Computed values

## CoF2(110), reaction Co(acac)* + F* → Co vacancy + CoF(acac)(g) at a top Co atom (originally bonded to 5 F), 1.25 nm² cell
RPBE//r2SCAN+rVV10 results
remark: not checked against measurements; its electronic state is in doubt
energy change on desorption of the etch product: 1.09 eV

## surface-fluorinated bixbyite Y2O3(111) (F coverage: 3.1 atoms/nm²), reaction YI* + 2 F* → Y vacancy + YF2I(g) at a top Y atom (originally bonded to 3 O and 3 F), 1.94 nm² cell
r2SCAN+rVV10 results
remark: not checked against measurements; a state may be metastable
energy change on desorption of the etch product: 8.68 eV

## fluorinated monoclinic ZrO2(-111) surface at a F coverage of 18.0 nm⁻², reaction Zr(tfac)2* + 2 F* → Zr vacancy + ZrF2(tfac)2(g) (tfac = trifluoroacetylacetonate) at a top Zr atom (originally bonded to 6 F; already out on the surface, 6.4 Å from its lattice site), in a rebuilt form of the surface, 1.33 nm² cell
ωB97M-V//r2SCAN+rVV10 results
remark: not checked against measurements; crowded by its periodic images; the surface has many rebuilt forms, and lower ones may exist; the surface is metastable, as it has a lower form
energy change on desorption of the etch product: 3.79 eV

## GaF3 (01-12) facet at its site of sixfold coordination, reaction Ga(acac)3* → Ga vacancy + Ga(acac)3(g) at a top Ga atom (originally bonded to 6 F), 2.01 nm² cell
ωB97M-V//r2SCAN+rVV10 results
remark: not checked against measurements; a state may be metastable
energy change on desorption of the etch product: 3.78 eV

## fluorinated anatase TiO2(101) at 10.3 F/nm², reaction TiI2* + 2 F* → Ti vacancy + TiF2I2(g) at a top Ti atom (originally bonded to 4 O and 2 F), 1.16 nm² cell
r2SCAN+rVV10 results
remark: not checked against measurements; a state may be metastable
energy change on desorption of the etch product: 3.34 eV

## (111) crystal plane of beta-phase PbF2, as a surface, reaction PbBr* + F* → Pb vacancy + PbFBr(g) at a top Pb atom (originally bonded to 7 F), 1.35 nm² cell
ωB97M-V//r2SCAN+rVV10 results
remark: not checked against measurements; may include a rearrangement of the surface; the vacancy's form may be peculiar to r2SCAN+rVV10
energy change on desorption of the etch product: 2.94 eV

## CuCl(110) surface, reaction Cu(dmpe)* + Cl* → Cu vacancy + CuCl(dmpe)(g) (dmpe = 1,2-bis(dimethylphosphino)ethane) at a top Cu atom (originally bonded to 3 Cl), 1.60 nm² cell
rev-vdW-DF2//r2SCAN+rVV10 results
remark: not checked against measurements; the whole slab distorted, so it may not be the real surface
energy change on desorption of the etch product: 2.21 eV

## α-AlF3(01-12) at its sixfold site, reaction Al(C2H5)3* → Al vacancy + Al(C2H5)3(g) at a top Al atom (originally bonded to 6 F), 1.92 nm² cell
ωB97M-V//r2SCAN+rVV10 results
remark: not checked against measurements; a state may be metastable
energy change on desorption of the etch product: 2.91 eV

## CrF3(01-12) (5-fold-coordinated site), reaction Cr(CH3)* + 2 F* → Cr vacancy + CrF2(CH3)(g) at a top Cr atom (originally bonded to 5 F), 1.27 nm² cell
RPBE//r2SCAN+rVV10 results
remark: not checked against measurements; includes a rearrangement of the surface; its electronic state is in doubt
energy change on desorption of the etch product: 2.62 eV

## β-ZrF4(100) with one added ZrF4 unit, reaction Zr(CH3COO)4* → Zr(CH3COO)4(g) at the added Zr atom (originally bonded to 6 F), 1.54 nm² cell
r2SCAN+rVV10 results
remark: not checked against measurements; a state may be metastable
energy change on desorption of the etch product: 3.80 eV

## fluorinated β-Ga2O3(010) with 11.6 F/nm², reaction Ga(THF)2* + 3 F* → Ga vacancy + GaF3(THF)2(g) at a top Ga atom (originally bonded to 3 F and 2 O), 1.37 nm² cell
HSE06-D3(BJ)//r2SCAN+rVV10 results
remark: not checked against measurements; a state may be metastable; the surface is metastable, as it has a lower form
energy change on desorption of the etch product: 4.21 eV

## clean GeO2(110) (rutile), reaction Ge(acac)4* + 4 H* (on O) → Ge vacancy holding 4 H + Ge(acac)4(g) at a top Ge atom (originally bonded to 5 O), 1.43 nm² cell
RPBE//r2SCAN+rVV10 results
remark: not checked against measurements; crowded by its periodic images; sensitive to the slab's thickness
energy change on desorption of the etch product: -1.75 eV

## MgF2(110) surface, reaction Mg(Me2amd)* + F* → Mg vacancy + MgF(Me2amd)(g) (Me2amd = N,N'-dimethylacetamidinate) at a top Mg atom (originally bonded to 5 F), 1.58 nm² cell
RPBE//r2SCAN+rVV10 results
remark: not checked against measurements
energy change on desorption of the etch product: 3.13 eV

## LiF(100), reaction Li(OiPr)* → Li vacancy + Li(OiPr)(g) at a top Li atom (originally bonded to 5 F), 1.18 nm² cell
HSE06-D3(BJ)//r2SCAN+rVV10 results
remark: not checked against measurements
energy change on desorption of the etch product: 4.11 eV

## CdF2(111) surface, reaction CdBr2* → Cd vacancy + CdBr2(g) at a top Cd atom (originally bonded to 7 F), 1.50 nm² cell
HSE06-D3(BJ)//r2SCAN+rVV10 results
remark: not checked against measurements
energy change on desorption of the etch product: 4.21 eV

## LaCl3(10-10), reaction La(OH)3* → La vacancy + La(OH)3(g) at a top La atom (originally bonded to 8 Cl), 1.96 nm² cell
r2SCAN+rVV10 results
remark: not checked against measurements
energy change on desorption of the etch product: 5.75 eV

## CoCl2(10-14) surface with one added formula unit of CoCl2, reaction Co(CH3CN)2* + 2 Cl* → CoCl2(CH3CN)2(g) at the added Co atom (originally bonded to 4 Cl), 1.49 nm² cell
rev-vdW-DF2//r2SCAN+rVV10 results
remark: not checked against measurements
energy change on desorption of the etch product: 1.51 eV

## ZnF2(110) surface, reaction Zn(N2H4)2* + 2 F* → Zn vacancy + ZnF2(N2H4)2(g) at a top Zn atom (originally bonded to 5 F), 1.65 nm² cell
RPBE//r2SCAN+rVV10 results
remark: not checked against measurements; a state may be metastable
energy change on desorption of the etch product: 1.95 eV

## (100) crystal plane of beta-phase ZrF4, as a surface, reaction Zr(acnac)2* + 2 F* → Zr vacancy + ZrF2(acnac)2(g) (acnac = 4-iminopent-2-en-2-olate) at a top Zr atom (originally bonded to 6 F), 1.54 nm² cell
r2SCAN+rVV10 results
remark: not checked against measurements; a state may be metastable; crowded by its periodic images
energy change on desorption of the etch product: 4.08 eV

## NiF2(110) surface, reaction NiH2* → Ni vacancy + NiH2(g) at a top Ni atom (originally bonded to 5 F), 1.20 nm² cell
rev-vdW-DF2//r2SCAN+rVV10 results
remark: not checked against measurements; another spin state is close in energy; its electronic state is in doubt
energy change on desorption of the etch product: 4.64 eV

## fluorinated (110) face of rutile-phase SnO2 carrying 9.3 fluorine atoms per square nanometer, reaction Sn(tfac)4* → Sn vacancy + Sn(tfac)4(g) (tfac = trifluoroacetylacetonate) at a top Sn atom (originally bonded to 5 O and 1 F), 1.29 nm² cell
ωB97M-V//r2SCAN+rVV10 results
remark: not checked against measurements; a state may be metastable; crowded by its periodic images; sensitive to the slab's thickness; the last uptake includes an O atom's return to its site
energy change on desorption of the etch product: 2.66 eV

## NiCl2(10-14) surface with one added formula unit of NiCl2, reaction Ni(PEt3)2* + 2 Cl* → NiCl2(PEt3)2(g) at the added Ni atom (originally bonded to 4 Cl), 1.44 nm² cell
r2SCAN+rVV10 results
remark: not checked against measurements; another spin state is close in energy
energy change on desorption of the etch product: 1.94 eV

## fluorinated α-Al2O3(0001) with 15.3 F/nm², reaction Al(OiPr)2* + F* → Al vacancy + AlF(OiPr)2(g) at a top Al atom (originally bonded to 3 O and 3 F), 1.37 nm² cell
RPBE//r2SCAN+rVV10 results
remark: not checked against measurements; a state may be metastable
energy change on desorption of the etch product: 0.83 eV

## MnCl2(10-14) surface, reaction Mn(acnac)2* → Mn vacancy + Mn(acnac)2(g) (acnac = 4-iminopent-2-en-2-olate) at a top Mn atom (originally bonded to 5 Cl), 1.58 nm² cell
r2SCAN+rVV10 results
remark: not checked against measurements; a structure isn't fully relaxed; another spin state is close in energy
energy change on desorption of the etch product: 2.36 eV

## BaF2(111) surface, reaction Ba(TMEDA)* + 2 F* → Ba vacancy + BaF2(TMEDA)(g) (TMEDA = tetramethylethylenediamine) at a top Ba atom (originally bonded to 7 F), 1.48 nm² cell
RPBE//r2SCAN+rVV10 results
remark: not checked against measurements
energy change on desorption of the etch product: 3.48 eV

## InF3(01-12), reaction In(PEt3)2* + 3 F* → In vacancy + InF3(PEt3)2(g) at a top In atom (originally bonded to 6 F), 1.17 nm² cell
rev-vdW-DF2//r2SCAN+rVV10 results
remark: not checked against measurements; a state may be metastable; crowded by its periodic images
energy change on desorption of the etch product: 3.43 eV

## FeF3(01-12) (5-fold-coordinated site), reaction FeCl3* → Fe vacancy + FeCl3(g) at a top Fe atom (originally bonded to 5 F), 1.33 nm² cell
RPBE//r2SCAN+rVV10 results
remark: not checked against measurements; a state may be metastable
energy change on desorption of the etch product: 0.63 eV

## amorphous-phase HfOF2, reaction Hf(NMe2)2* + 2 F* → Hf vacancy + HfF2(NMe2)2(g) at a top Hf atom (originally bonded to 6 F), 1.39 nm² cell
HSE06-D3(BJ)//r2SCAN+rVV10 results
remark: not checked against measurements; one site of one small amorphous model
energy change on desorption of the etch product: 3.34 eV

## SnF4(001) surface, reaction Sn(C2H5)* + 3 F* → Sn vacancy + SnF3(C2H5)(g) at a top Sn atom (originally bonded to 6 F), 1.65 nm² cell
rev-vdW-DF2//r2SCAN+rVV10 results
remark: not checked against measurements
energy change on desorption of the etch product: 3.59 eV

## amorphous SiO2 with 1.4 free OH per nm², reaction Si(CF3COO)4* + 4 H* (on O) → Si vacancy holding 4 H + Si(CF3COO)4(g) at a top Si atom (originally bonded to 4 O), 1.45 nm² cell
RPBE//r2SCAN+rVV10 results
remark: not checked against measurements; a state is an ion pair, not a neutral adsorbed molecule; a state may be metastable; another Si also takes a fifth neighbour, which the equation doesn't show; crowded by its periodic images; one patch of a glass that a learned potential made; the site is in a strained three-membered ring; the surface is metastable, as it has a lower form
energy change on desorption of the etch product: -0.18 eV

## chlorinated m-HfO2(-111) with 9.2 Cl/nm², reaction Hf(CNCH3)* + 4 Cl* → Hf vacancy + HfCl4(CNCH3)(g) at a top Hf atom (originally bonded to 4 O and 3 Cl), 1.31 nm² cell
RPBE//r2SCAN+rVV10 results
remark: not checked against measurements; includes the strain of a crowded layer; may include a rearrangement of the surface
energy change on desorption of the etch product: -0.34 eV

## LaF3(0001), reaction La(NH2)* + 2 F* → La vacancy + LaF2(NH2)(g) at a top La atom (originally bonded to 9 F), 1.33 nm² cell
HSE06-D3(BJ)//r2SCAN+rVV10 results
remark: not checked against measurements
energy change on desorption of the etch product: 5.94 eV